First-principles data

* MgAl2GeO6 (space group #164), -2.4% biaxial strain in (0001), no Poisson relaxation: GW (G₀W₀@HSE06) theoretical band gap E_g 4.00 eV
* La3BiSe2 (space group #164), +0.5% biaxial strain parallel to (0001): DFT-r2SCAN theoretical band gap E_g 0.00 eV